At the harmonic transition-state theory on RPBE//rev-vdW-DF2 level, the reaction HiPr-amd* → iPr-amd* + H* on Al/Co-terminated CoAl(110) (HiPr-amd: N,N'-diisopropylacetamidine, iPr-amd: N,N'-diisopropylacetamidinate) shows a log10 of the backward rate constant in site⁻¹ s⁻¹ at 300 °C and unit coverages of 2.7 and a log10 of the reaction probability per gas-surface collision at 300 °C of -18.1.
According to harmonic transition-state theory on rev-vdW-DF2, the reaction AlH3* + CuI* → AlH3I* + Cu* on Cu(111) (remark: this method missed its lab check on barriers; a bond is so stretched that an adsorbate may be little more than its pieces; close to its periodic image, so may depend on the cell's size; the barrier may be too low, as DFT didn't follow the whole path; no saddle was found on the path) has a log10 of the backward rate constant in site⁻¹ s⁻¹ at 300 °C and unit coverages of 11.8.
According to harmonic transition-state theory on RPBE//rev-vdW-DF2, the reaction BH2OC(CH3)(CHC(CH3)(O))* → BHOC(CH3)(CHC(CH3)(O))* + H* on Rh(211) (remark: a bond is so stretched that an adsorbate may be little more than its pieces) has a log10 of the backward rate constant in site⁻¹ s⁻¹ at 300 °C and unit coverages of 6.3.
At the harmonic transition-state theory on rev-vdW-DF2 level, the reaction AlH2Br* → AlHBr* + H* on Mo(110) (remark: this method missed its lab check on barriers; a bond is so stretched that an adsorbate may be little more than its pieces) shows a log10 of the backward rate constant in site⁻¹ s⁻¹ at 300 °C and unit coverages of 10.3.
According to harmonic transition-state theory on RPBE//rev-vdW-DF2, the surface reaction WBr(ads) + H(ads) → W(ads) + HBr(ads) on W(110) has a log10 of the backward rate constant in site⁻¹ s⁻¹ at 300 °C and unit coverages of 9.9.
According to harmonic transition-state theory on optB88-vdW//rev-vdW-DF2, NH<sub>3</sub>(a) + F(a) → NH<sub>2</sub>(a) + HF(a) on tetragonal MoSi<sub>2</sub>(112) (Si-terminated) (remark: the same calculation in rev-vdW-DF2 missed its lab check on barriers; a lower minimum than the products' lies just after the saddle) has a log10 of the backward rate constant in site⁻¹ s⁻¹ at 300 °C and unit coverages of 12.8.
At the harmonic transition-state theory on optB88-vdW//rev-vdW-DF2 level, dissociation of adsorbed SiI<sub>2</sub> into SiI* and I* on Si-terminated t-WSi<sub>2</sub>(112) (tetragonal) (remark: the same calculation in rev-vdW-DF2 missed its lab check on barriers; the saddle is mainly another motion than the bond's breaking) shows a log10 of the backward rate constant in site⁻¹ s⁻¹ at 300 °C and unit coverages of 8.9 and a log10 of the reaction probability per gas-surface collision at 300 °C of 0.0.
At the harmonic transition-state theory on RPBE//rev-vdW-DF2 level, Br transfer from adsorbed SiBrCl<sub>3</sub> to the Si/Ti-terminated C54-TiSi<sub>2</sub>(131) surface (unit cell with a < b < c) to give SiCl<sub>3</sub>* and Br* (remark: no saddle was found on the path) shows a log10 of the backward rate constant in site⁻¹ s⁻¹ at 300 °C and unit coverages of -6.7 and a log10 of the reaction probability per gas-surface collision at 300 °C of -4.8.
According to harmonic transition-state theory on rev-vdW-DF2, the reaction Nb(CH3)3* → Nb(CH3)2* + CH3* on Si-terminated NbSi2(10-12) (remark: this method missed its lab check on barriers; a bond is so stretched that an adsorbate may be little more than its pieces; an earlier saddle may be higher; only an estimate, as no saddle converged) has a log10 of the backward rate constant in site⁻¹ s⁻¹ at 300 °C and unit coverages of 5.1.
According to harmonic transition-state theory on optB88-vdW//rev-vdW-DF2, the reaction Ru(dmbd)(CO)3* → Ru(CO)3* + dmbd* on Ru(0001) (dmbd: 2,3-dimethylbutadiene) (remark: the same calculation in rev-vdW-DF2 missed its lab check on barriers; the path may rise further; only an estimate, as no saddle converged) has a log10 of the backward rate constant in site⁻¹ s⁻¹ at 300 °C and unit coverages of -1.7 and a log10 of the reaction probability per gas-surface collision at 300 °C of 0.0.
According to harmonic transition-state theory on rev-vdW-DF2, CHCHCHCHCH* dissociation to CHCHCHCCH* and H* on NiSi(010) with mixed Ni/Si termination (indexed with b < a < c) (remark: this method missed its lab check on barriers) has a log10 of the backward rate constant in site⁻¹ s⁻¹ at 300 °C and unit coverages of 3.6.
At the harmonic transition-state theory on RPBE//rev-vdW-DF2 level, HI* → H* + I* on the Si-terminated PtSi(011) surface (b < a < c setting) (remark: the saddle is mainly another motion than the bond's breaking) shows a log10 of the backward rate constant in site⁻¹ s⁻¹ at 300 °C and unit coverages of -4.8 and a log10 of the reaction probability per gas-surface collision at 300 °C of -4.4.